DFT results

amorphous SiO$_{2}$ surface bearing 4.1 OH per square nanometer, etch step (*O)2SiF2 + Cl2(g) → (*O)SiClF2 + *OCl (Cl2 breaking the Si-O back bond; once the site has reacted with 1 HF), at the Si that starts bonded to F at 1.57, F at 1.58, O at 1.61 and O at 1.61 Å, whose 1.61 Å bond breaks, 1.45 nm² cell | r2SCAN+rVV10 (remark: one patch of a glass that a learned potential made; one site of one small amorphous model; the surface is metastable, as it has a lower form; charges from the smooth valence density) | total Bader charge of the atoms that came from the gas (at the transition state) -0.43 e | total Bader charge of the atoms that came from the gas (with the products adsorbed) -0.52 e